Simulation summary

* hydroxylated rutile SnO2(110), with 4.7 terminal OH and 4.7 bridging OH per nm², reaction O-H* + O-Sn(OH)3* → (O)2Sn(OH)2* + H2O (condensation; following O-H* + SnCl4 → O-SnCl3* + HCl and then O-SnCl3* + H2O → O-SnCl2(OH)* + HCl and then O-SnCl2(OH)* + H2O → O-SnCl(OH)2* + HCl and then O-SnCl(OH)2* + H2O → O-Sn(OH)3* + HCl; the grafted Sn is bonded to one O and one OH of the surface), 1.29 nm² cell: ωB97M-V//r2SCAN+rVV10 (remark: not checked against measurements; sensitive to the slab's thickness) ΔE to the non-interacting products (reaction energy) 1.25 eV, energy change of reaction to the separated products at the most favorable site identified 1.02 eV, reaction energy, final state = products on the surface before desorption 0.09 eV, product desorption energy 1.16 eV
* the reaction Al(iPr-amd)(C2H5)2* → Al(C2H5)2* + iPr-amd* on Al-terminated NiAl(100), iPr-amd: N,N'-diisopropylacetamidinate: rev-vdW-DF2 (remark: this method puts whole depositions too far uphill; a bond is so stretched that an adsorbate may be little more than its pieces) energy of reaction with all species adsorbed separately -0.64 eV
* reaction Ir(EtCp)(chd)* → Ir(cyclo[CH2CHCHCHCHCH])(EtCp)* + H* on Ir(100), chd: 1,3-cyclohexadiene: rev-vdW-DF2 (remark: this method puts whole depositions too far uphill; an adsorbed state has a lower form, perhaps behind a barrier; an adsorbate's ring lies on the surface, and has nearly left its metal) energy of reaction with all species adsorbed separately -3.96 eV
* NH(ads) → H(ads) + N(ads) on Mo(321) at 14.4 nm⁻² NH precoverage, 1.11 nm² cell: rev-vdW-DF2 (remark: not checked against measurements; the layer rearranges into a higher form than its reference, and a lower one may exist; the search may have missed a lower arrangement of the layer) energy of reaction with all species adsorbed separately -0.51 eV
* decomposition of chemisorbed or physisorbed Ru(C2H5)F4 to surface-bound Ru(C2H4)F4 and H on Al/Ru-terminated RuAl(110): RPBE//rev-vdW-DF2 (remark: this method puts whole depositions too far uphill) energy of reaction with all species adsorbed separately -0.22 eV
* (101)-oriented alpha-cristobalite SiO2 with a silanol number of 4.9 OH/nm2 (all single silanols), reaction O-H* + Si2Cl6 + NMe3 → O-Si(SiCl3)Cl2* + NMe3·HCl (first ligand exchange; SiCl3 = trichlorosilyl), 1.63 nm² cell: r2SCAN+rVV10 (remark: not checked against measurements; other bonds change too) reaction energy after byproduct desorption, relative to the separated reactants -1.32 eV, energy change on going from infinitely separated reactants to surface-bound products, before any desorb -2.73 eV, gaseous product desorption energy 1.41 eV
* step HCOOH* + O* → HCOO* + OH* on Ru(10-15) with a preadsorbed O coverage of 8.9 nm⁻², 1.35 nm² cell: r2SCAN+rVV10//rev-vdW-DF2 (remark: not checked against measurements; the layer rearranges into a higher form than its reference, and a lower one may exist; the search may have missed a lower arrangement of the layer) energy of reaction with all species adsorbed separately -0.97 eV
* decomposition of chemisorbed or physisorbed SiHCl3 to surface-bound SiHCl2 and Cl on Si/Ti-terminated Ti5Si3(0001): RPBE//rev-vdW-DF2 (remark: not checked against measurements; the program warned about an electronic state) energy of reaction with all species adsorbed separately -1.64 eV
* BSG dielectric containing four boron atoms per 15 silicon atoms (represented by Si30B8O72), reaction B-O + H2 → B-H + H-O of one molecule with one B-O bond, lowest found in a search over such bonds: rev-vdW-DF2 on r2SCAN+rVV10 geometries (remark: the same calculation in r2SCAN+rVV10 missed its lab check on reaction energies; the glass is a bond-switching model) energy of the product minus that of the free molecule plus the empty glass 0.36 eV
* a-Zn2SiO4, reaction Si-O + H2 → Si-H + H-O of one molecule with one Si-O bond, at one 1.6 Å bond picked as typical, with the attacked Si bonded to 4 O, and the leaving O to 1 Si and 2 Zn at angles of 96° and 149° to the bond: rev-vdW-DF2 on r2SCAN+rVV10 geometries (remark: the same calculation in r2SCAN+rVV10 missed its lab check on reaction energies; a learned potential made the glass; other bonds change too; the search is unsure in glasses with a metal; reducing the cations instead may be far more favourable; the attacked bond doesn't fully break) energy of the product minus that of the free molecule plus the empty glass 1.05 eV
* decomposition of Al(C2H5)3F* to Al(C2H5)2F* + C2H5* on D0₂₃-structured (I4/mmm) ZrAl3(110) with Al termination: RPBE//rev-vdW-DF2 (remark: this method puts whole depositions too far uphill) energy of reaction with all species adsorbed separately -0.29 eV
* the reaction CH2C(O)CHCHCHC* + O* → CH2C(O)CCHCHC* + OH* on Pt(111): r2SCAN+rVV10//rev-vdW-DF2 (remark: not checked against measurements) energy of reaction with all species adsorbed separately 0.25 eV
* otherwise clean AlAs(110) surface, reaction C2H5* + H* → C2H6(g) (recombinative desorption) at two bonded surface atoms (Al-C2H5 and As-H), 1.36 nm² cell: HSE06-D3(BJ)//r2SCAN+rVV10 (remark: not checked against measurements) ΔE to the non-interacting products (reaction energy) 0.09 eV, reaction energy, final state = products on the surface before desorption -0.30 eV, product desorption energy 0.39 eV
* elementary step CH3NHCH2CH2N(CH3)CH3* + * → CH3N(CH3)CH2CH2NCH3* + H* on Ni2Al3(10-11) with Al termination: RPBE//rev-vdW-DF2 (remark: not checked against measurements) energy of reaction with all species adsorbed separately -0.70 eV
* fluorinated In2O3(111) surface of the bixbyite phase at a F coverage of 3.4 nm⁻², ligand transfer F* + SnCl4 → Cl* + SnFCl3, which hands Cl to a top In atom (originally bonded to 3 O and 3 F), 1.78 nm² cell: r2SCAN+rVV10 (remark: not checked against measurements) reaction energy ΔE = E(separated products) − E(separated reactants) -0.06 eV, E(adsorbed products) − E(separated reactants) -1.47 eV, E_des of the gaseous product 1.41 eV
* surface reaction CH4_ad → CH3_ad + H_ad on Si-terminated NbSi2(10-12) in the presence of 3.9 coadsorbed Cl per nm², 1.53 nm² cell: RPBE//rev-vdW-DF2 (remark: not checked against measurements) energy of reaction with all species adsorbed separately -0.01 eV
* hydroxylated m-ZrO2(-111) (4.5 bridging OH nm⁻²), reaction O-H* + ZnEt2 → O-ZnEt* + C2H6 (first ligand exchange), 1.33 nm² cell: HSE06-D3(BJ)//r2SCAN+rVV10 (remark: not checked against measurements) reaction energy after byproduct desorption, relative to the separated reactants -1.34 eV, reaction energy at the best site found, after byproduct desorption and relative to the separated reactants -1.82 eV, energy change on going from infinitely separated reactants to surface-bound products, before any desorb -1.64 eV, gaseous product desorption energy 0.30 eV
* reaction SiBr* + H* → HBr* + Si* on Mo/Si-terminated tetragonal MoSi2(110): optB88-vdW//rev-vdW-DF2 (remark: not checked against measurements) energy of reaction with all species adsorbed separately 0.85 eV
* MgF2(110), ligand transfer F* + SiCl2(CH3)2 → Cl* + SiFCl(CH3)2, which hands Cl to a top Mg atom (originally bonded to 5 F), 1.58 nm² cell: rev-vdW-DF2//r2SCAN+rVV10 (remark: not checked against measurements; the ligand ends on another atom) ΔE (most strongly bound state found → separated products) 1.20 eV
* decomposition of CH3OH* into CH3O* and H* over Rh(111) with MeCp preadsorbed at 1.9 × 10¹⁴ cm⁻², 1.57 nm² cell: RPBE//rev-vdW-DF2 (remark: not checked against measurements) energy of reaction with all species adsorbed separately 0.21 eV
* reaction Co(tmeda)Cl2* + Si(CH3)3* → Co(tmeda)Cl* + SiCl(CH3)3* on Co(0001), tmeda: tetramethylethylenediamine: RPBE//rev-vdW-DF2 (remark: this method puts whole depositions too far uphill; a bond is so stretched that an adsorbate may be little more than its pieces; a pose with a barely broken bond is lower) energy of reaction with all species adsorbed separately 0.24 eV
* reaction TaH2(NH3)Cp2* → TaH2(NH2)Cp2* + H* on N-terminated ε-TaN(10-11): rev-vdW-DF2 (remark: this method puts whole depositions too far uphill; an adsorbate's ring lies on the surface, and has nearly left its metal) energy of reaction with all species adsorbed separately -1.38 eV
* fragmentation of surface-bound CH3N(CH3)CHCH2 into N(CH3)2 and CH2CH adsorbates on NiSi(010) (Ni and Si in the terminating layer, unit cell edges b < a < c): r2SCAN+rVV10//rev-vdW-DF2 (remark: not checked against measurements) energy of reaction with all species adsorbed separately -0.45 eV
* surface reaction CHNH2(a) → NH2(a) + CH(a) on (Sc,Si)-terminated ScSi(010) in the c < a < b axis convention: rev-vdW-DF2 (remark: not checked against measurements) energy of reaction with all species adsorbed separately -1.44 eV
* a-GeO2, reaction Ge-O + NH3 → Ge-NH2 + H-O of one molecule with one Ge-O bond, at one 1.76 Å bond picked for a low product, with the attacked Ge bonded to 4 O, and the leaving O to 2 Ge at an angle of 142° to the bond: r2SCAN+rVV10 (remark: this method missed its lab check on reaction energies; a learned potential made the glass) energy of the product minus that of the free molecule plus the empty glass -0.88 eV
* H-covered Si(001)-2×1, strained by −1.5% in its plane, reaction H* + H* → H2(g) (recombinative desorption; both atoms leave one Si atom) with both atoms from the first of two neighbouring top atoms that aren't dimerised (SiH-H and SiH-H), 2.29 nm² cell: r2SCAN+rVV10 (remark: not checked against measurements) reaction energy, final state = products on the surface before desorption 1.92 eV
* Co(tmeda)Cl2* + SiCl3* → Co(tmeda)Cl* + SiCl4* on Si-terminated CoSi2(111), tmeda: tetramethylethylenediamine: optB88-vdW//rev-vdW-DF2 (remark: this method puts whole depositions too far uphill) energy of reaction with all species adsorbed separately 0.35 eV
* reaction H2* + Cl* → HCl* + H* on Si-terminated NiSi2(111) precovered with 9.5 Cl per nm², 1.15 nm² cell: r2SCAN+rVV10//rev-vdW-DF2 (remark: not checked against measurements; the surface itself rearranges) energy of reaction with all species adsorbed separately -0.16 eV
* reaction Ti(NH3)CpCl* → Ti(NH2)CpCl* + H* on N/Ti-terminated TiN(100): optB88-vdW//rev-vdW-DF2 (remark: this method puts whole depositions too far uphill) energy of reaction with all species adsorbed separately -0.74 eV
* reaction tmm* → CH2C(CH)CH2* + H* on Al/Cu-terminated η2-CuAl(001) (axes b < c < a), tmm: trimethylenemethane: rev-vdW-DF2 (remark: not checked against measurements) energy of reaction with all species adsorbed separately 0.92 eV
* CH3CH2C(ads) → CH3CHC(ads) + H(ads) on C54-TiSi2(131) (Si/Ti termination, a < b < c): RPBE//rev-vdW-DF2 (remark: not checked against measurements) energy of reaction with all species adsorbed separately 0.15 eV
* the reaction Zr(CH3)2Cp2* + H* → Zr(CH3)2(Cp)* + CpH* on Si-terminated ZrSi2(021) (axes c < a < b): optB88-vdW//rev-vdW-DF2 (remark: this method puts whole depositions too far uphill) energy of reaction with all species adsorbed separately -0.15 eV